Simulation summary

Calculations on an O atom (bonded to 1 In and 2 Ga; 3.98 Å from the defect) at an O vacancy with one H 3.4 Å away (charge +1; as H on metal; the missing O was bonded to 1 In and 3 Ga; the metals nearest to the vacant site are Ga at 1.8 Å, Ga at 2.0 Å, Ga at 2.2 Å, In at 2.7 Å and Ga at 3.3 Å) in amorphous InGaO_x (In/Ga = 1/2) with LAK on r2SCAN geometries (remark: such values missed their lab check; a learned potential made the glass) yield an electric quadrupole coupling constant C_Q of the O-17 nucleus of 5.43 MHz. Calculations on the reaction Si-O + HBr → Si-Br + H-O of one molecule with one Si-O bond in Si40O40N18C10H14 model of amorphous SiOCN with 11 at.% hydrogen (at a representative 1.61 Å Si–O bond, attacked Si coordinated by 2 O, 1 N and 1 C, leaving O by 2 Si, Si–O–Si angle 152°) with PBE0-D3(BJ) on r2SCAN+rVV10 geometries (remark: not checked against measurements; the glass is a bond-switching model) yield an E(pre-reaction complex) − E(empty glass) − E(free molecule) of -0.58 eV. Calculations on an O atom (of a hydroxyl; neighbours Ga at 1.88 Å (which has 4 O), Zn at 2.15 Å (5 O), In at 2.32 Å (6 O); H at 1.023 Å; 1.02 Å from the defect) at interstitial H (charge +1; as a hydroxyl; nearest metals In at 2.5 Å, Ga at 2.6 Å, Zn at 2.6 Å, In at 2.6 Å and In at 2.7 Å) in amorphous 3:1:1 indium-gallium-zinc oxide with r2SCAN ΔSCF (remark: a learned potential made the glass; without the cell's charged background, about 0.2 eV higher per unit of positive charge) yield an O 1s core-level binding energy shift relative to the O average in the defect-free film of 1.19 eV. Calculations on a W atom (in Cl3W; bonded to 3 Cl, and to 4 Cu of the surface) of the adsorbed product of the step WCl4* → WCl3* + Cl* (earlier: WCl5 dissociates at its bond to Cl) on bare (111)-oriented copper surface (surface coverage 1.14 nm⁻²) with RPBE ΔSCF on r2SCAN+rVV10 geometries (remark: not checked against measurements; the product may have lower forms; about the mean of a spin-split line; less sure for a transition metal in a compound) yield a W 4f7/2 BE shift from W with 6 bonded F neighbors in WF6 vapor (WF of the adsorbate-free surface added) of -8.49 eV. Calculations on Ti substituting for B at the (111) coherent twin boundary in BAs in F-43m (rotation twin, q = +1) with PBEsol on rescaled r2SCAN geometries (VASP) (remark: not checked against measurements; uncertain by about 0.005 eV from the potential step across the fault) yield a dopant segregation energy at the site closest to the fault plane, taken from the side of the polar fault with the lower dopant energy, negative values meaning segregation is favored of 0.125 eV and a dopant segregation energy at the most favorable site near the fault, taken from the side of the polar fault with the lower dopant energy, negative values meaning segregation is favored of -0.238 eV. Calculations on Ba on the As site in α-As2Te3 in C2/m (Wyckoff letter i, multiplicity 4, bonded to 3 Te, mean bond length 2.67 Å) with DD-RSH-CAM (remark: a lower state may be missing; a charge may not be stable; a further charge may be stable; this method missed its lab check) yield a highest thermodynamically stable charge state of 1 e and a lowest stable charge state of -1 e. With r2SCAN with semicore states, we obtain for an O atom (bonded to 1 Ga and 2 Zn at 1.81 to 1.94 Å) in amorphous 5:1:6 indium-gallium-zinc oxide (defect-free, melt-quenched sample 6) (remark: such values missed their lab check; a learned potential made the glass) an electric quadrupole coupling constant C_Q of the O-17 nucleus of 3.92 MHz. Calculations on the gas-phase dissociative ionization e⁻ + YCl2(NEt2) → YCl(NEt2)⁺ (rearranged) + Cl + 2 e⁻ with B2GP-PLYP-D3(BJ)//ωB97X-D3(BJ) (remark: not checked against measurements) yield a 0 K thermochemical threshold energy of 10.88 eV. With HSE06, we obtain for an N vacancy complexed with H near the interface of coherently strained Al0.25Ga0.75N on GaN(0001) (1.0 Å into the Al0.25Ga0.75N from interface 1, the Ga face, (0001), of GaN against Al0.25Ga0.75N) (remark: one site in one model; a metastable level; this method missed its lab check) an E_t − E_v (+1/0), GaN of 2.13 eV. With rev-vdW-DF2, we obtain for F-precovered Rh(111) (9.9 F per nm²) with adsorbed CHOH (1.01 nm² surface supercell) a d_min(C–Rh), adsorbate C to surface Rh of 2.12 angstrom, a d_C–H of the adsorbed species of 1.12 angstrom, a d_C–O of the adsorbed species of 1.28 angstrom and a d_O–H of the adsorbed species of 1.07 angstrom. With PBEsol ΔSCF on HSE06 geometries, we obtain for an O atom (bonded to 2 Si at 1.65 to 1.66 Å with an angle of 142°; 5.8 Å from the defect's centre; 0.1 Å into the Si from the Si/SiO2 interface at the channel's upper face) at interstitial H (charge 0; spin moment 1 μB; 1.4 Å into the amorphous SiO2 from the Si/SiO2 interface at the channel's upper face) in a stack of film of HfO2 on SiO2-covered Si(001) (remark: atoms' shifts narrowly missed their lab check; one small model of the interface; the mean of any spin-split line; includes this model's interface dipole) an E_B(O 1s) − mean E_B(O 1s, interior of defect-free a-SiO2 on the upper channel face) of -1.01 eV. Calculations on V on W's site in WN in Pm-3m with r2SCAN (remark: not checked against measurements) yield a solution energy of V relative to bulk V and bulk W of -0.71 eV. With DD-PBE0 on HSE06 geometries, we obtain for the Sn–S complex (Sn_Si–S_O) in alpha-quartz SiO2 in P3221 (charge +3, spin 1/2, about C1 symmetry, nucleus: O with 2 Si at 1.61 to 1.62 Å, 2.97 Å from the atom with the most spin) an isotropic ¹⁷O HFCC of -12.0 MHz, an anisotropic part b of the ¹⁷O hyperfine interaction (A∥ = a_iso + 2b) of -3.43 MHz, a nuclear quadrupole coupling constant of ¹⁷O of -5.47 MHz and a site spin magnetisation (Voronoi-cell integration) of 0.025 electrons. With optB86b-vdW on r2SCAN geometries, we obtain for a Re interstitial defect in V2AlC in P63/mmc (remark: not checked against measurements) a Re defect formation energy (reference: elemental bulk Re) of 3.97 eV. With RPBE//r2SCAN+rVV10, we obtain for the reaction Zr* + 4 F* + 4 Ga(NMe2)3(g) → Zr vacancy + Zr(NMe2)4(g) + 4 GaF(NMe2)2(g) at a top Zr atom (originally bonded to 6 F) on amorphous ZrF4 (1.39 nm² cell) (remark: r2SCAN+rVV10 missed its lab check on which materials etch; one site of one small amorphous model) a ΔE_overall per atom removed of 3.03 eV. Calculations on heavily arsenic-doped ZnO (P63mc, 6.25% of the zinc replaced, 2.6×10²¹ dopant atoms/cm³) (periodic array of neutral dopants, at the undoped r2SCAN lattice, site symmetry m) with r2SCAN (remark: not checked against measurements) yield an average bond length around As of 2.097 angstrom, a shortest nearest-neighbour bond length at the arsenic atom of 1.780 angstrom, a longest As nearest-neighbor bond length of 2.998 angstrom, an As off-centering distance of 0.29 angstrom, an average nearest-neighbor distance of the replaced atom in the undoped crystal of 1.973 angstrom and a mean linear eigenstrain of the cell of 0.346 %. Calculations on the reaction Cu(CH3)* → Cu* + CH3* on Al/Cu-terminated θ-CuAl2(101) with optB88-vdW//rev-vdW-DF2 (remark: the same calculation in rev-vdW-DF2 missed its lab check) yield an activation energy from the adsorbed reactant of 0.00 eV. With r2SCAN, we obtain for an O atom (bonded to 2 In and 1 Ga; 2.88 Å from the defect) at an O vacancy (charge 0; the missing O was bonded to 2 In, 1 Ga and 1 Zn; nearest metals In at 1.7 Å, In at 1.9 Å, Zn at 2.6 Å, Ga at 3.2 Å and Ga at 3.3 Å) in amorphous 5:1:3 indium-gallium-zinc oxide (remark: not checked against measurements; a learned potential made the glass; with the core hole its sign may differ) a ΔE_B(O 1s, initial state) with respect to the pristine-film O average of 0.00 eV and a defect-induced initial-state shift in the O 1s binding energy of the same atom of -0.12 eV. Calculations on the aqueous oxidation of the Si-H bond of SiF3-H by H2O2 with F⁻ (3 further explicit waters, etchant at 1 mol/L, its parts already together, multistep oxidation) with DLPNO-CCSD(T)/CBS//B3LYP-D4 plus ωB97M-V/SMD solvation (remark: this method missed its lab check) yield a complexation free energy at 25 °C (reactant complex minus separated reactants) of 23.7 kJ/mol, a relative free energy ΔG of the adduct IM1 at 25 °C (separated reactants taken as zero) of 20.7 kJ/mol, a free energy of the second transition state (Si–O bond formation and hydrogen transfer) with respect to the isolated reactants at 25 °C of 37.8 kJ/mol, a Gibbs energy ΔG of the 2nd intermediate (addition complex) relative to the infinitely separated reactants at 25 °C of 12.4 kJ/mol, a Gibbs free energy of TS3 (Si-O bond cleavage) relative to the separated reactants at 25 °C of 14.1 kJ/mol and a G(INT3, adduct) − G(separated reactants) at 25 °C of 4.5 kJ/mol. Calculations on Pd on the Si site in zircon-type HfSiO4 with DD-RSH-CAM yield a lowest stable charge state of -4 e. With PBEsol, we obtain for atomic oxygen adsorbed on the (110) surface of W in Im-3m ((5 4 -1) vicinal without reconstruction, 11.6 Å wide terraces separated by steps running along [1-11], step-bound O with bonds to 2 edge W and 1 W at the bottom of the step, O–O spacing 8.2 Å along the step) (remark: not checked against measurements; on a coarse k-mesh; may be a saddle) a relative energy (lowest-energy step site set to zero) of 0.42 eV. Calculations on Ga replacing Hf near the interface of an amorphous HfO2 layer on amorphous InGa3Zn2O8 (1.5 Å into the amorphous HfO2 from interface 2, at a site bonded to 6 O, Fermi level at the VBM of amorphous InGa3Zn2O8, against α-Ga and hcp Hf) with HSE06 (remark: one site in one model; includes a wider rearrangement of the stack; a hybrid's energy for a metal is a doubtful reference; not checked against measurements) yield a formation energy of the defect with charge q = 0 of 6.97 eV. With r2SCAN, we obtain for an O atom (of a hydroxyl; neighbours In at 2.11 Å (which has 5 O), Ga at 2.18 Å (5 O), In at 2.29 Å (5 O); H at 0.978 Å; 0.98 Å from the defect) at interstitial H (charge -1; as a hydroxyl; nearest metals Ga at 2.5 Å, In at 2.6 Å, In at 2.7 Å, Ga at 2.8 Å and In at 3.5 Å) in amorphous In-Ga oxide (In:Ga = 2:1) (remark: such values missed their lab check; a learned potential made the glass; it may ionize in a larger cell; metals trap two of the electrons, and in HSE06 such forms are almost never as stable as charge +1) an electric quadrupole coupling constant C_Q of the O-17 nucleus of -5.98 MHz and an asymmetry parameter η of the electric field gradient tensor of 0.70. Calculations on Nb in place of one Pd atom 2.3 Å below the Pd(111) surface with r2SCAN+rVV10 on rescaled rev-vdW-DF2 geometries (remark: the same calculation in rev-vdW-DF2 missed its lab check on pure metals) yield a formation energy of substitutional Nb on the Pd site (referenced to the elemental solids) of -3.28 eV and a ΔE_seg (this site minus the equivalent site at 4.5 Å depth) of -0.29 eV. With ωB97M-V//r2SCAN+rVV10, we obtain for MeOH adsorbed on bare monoclinic ZrO2(001) (coverage 0.93 per nm², reacted: split into CH3O (on Zr) and H (on O), 1 O-H bond opened) (remark: the surface is metastable, as it has a lower form; other products may be lower) an adsorption energy with surface reaction, referenced to the gas-phase molecule (exothermic negative) of -2.53 eV. With DD-r2SCAN, we obtain for the Ge–Ca complex (Ge_Al–Ca_Al) in sapphire (Al2O3) (charge-state-specific ground-state geometry) (remark: not checked against measurements) a relaxation volume in charge state 0 of 12.6 Å^3, a dE_f/dε for biaxial strain in the (001) plane, tension positive, q = 0 of -431 meV/% and a ∂E_form/∂ε for [100] uniaxial loading with free lateral relaxation, tensile strain positive, charge 0 of -152 meV/%. Calculations on one H2 molecule in amorphous-phase Ta3N5 (lowest-energy interstitial site of one cell, centre 2.58 Å from the nearest pristine host atom, shortest contact with the host H···N 2.45 Å) with r2SCAN+rVV10 (remark: not checked against measurements; a learned potential made the glass; for the intact gas, which may also react with the glass) yield an insertion energy (from the gas phase, negative when bound) of 0.12 eV and a zero-point energy correction to the solution energy of 0.11 eV. Calculations on a Cl interstitial defect in HfC in Fm-3m (lowest-energy site, Cl referenced to gas-phase Cl2) with r2SCAN+rVV10 on rescaled r2SCAN geometries (remark: not checked against measurements) yield a dissolution energy neglecting zero-point vibrations of 4.08 eV and a solution energy E_sol with r²SCAN ZPE of 4.13 eV. Calculations on an O atom (bonded to 3 In and 1 Ga; 3.99 Å from the defect) at an O vacancy holding two H (charge 0; as two H on metals; the missing O was bonded to 1 In, 1 Ga and 1 Zn; nearest metals Zn at 1.8 Å, Ga at 2.1 Å, In at 2.6 Å, Ga at 3.1 Å and Ga at 3.2 Å) in amorphous 1:2:1 indium-gallium-zinc oxide with r2SCAN (remark: such values missed their lab check; a learned potential made the glass) yield an electric quadrupole coupling constant C_Q of the O-17 nucleus of 3.09 MHz and an asymmetry parameter η of the electric field gradient tensor of 0.80. Calculations on Nb diffusion via vacancies in ScAl in Pm-3m (substituting for Sc, as a complex with a vacant Sc site) with PBEsol on r2SCAN geometries (remark: the same calculation in r2SCAN missed its lab check; the whole cell distorts, so it may depend on the cell's size) yield a Q at fixed vacancy concentration of 1.68 eV. With HSE06-D3//r2SCAN+rVV10, we obtain for CO on F/H-terminated GaN(10-10) (one F atop every surface Ga, one H atop every surface N) (adsorbed without dissociation, 1.01/nm²) (remark: not checked against measurements) an E_ads (negative for stable adsorption) of -0.29 eV. Calculations on the reaction AsH3(g) + Cl* → AsH2* + HCl(g) (exchange with a surface group; the molecule's H atom bonds to the surface group's Cl atom, and the rest of the molecule stays on the surface) at a surface In atom on otherwise uncovered (110) surface of InP (H on an adjacent P, 1.47 nm² surface cell) with r2SCAN+rVV10 (remark: the saddle may be that of another motion) yield a R(H-Cl) in the transition-state geometry, new bond of 1.29 angstrom, a TS bond length of the As–H bond that is cleaved of 3.57 angstrom, a TS bond length of the In–Cl bond that is cleaved of 2.92 angstrom and a lower bound on the imaginary frequency of the transition state of 26 cm-1.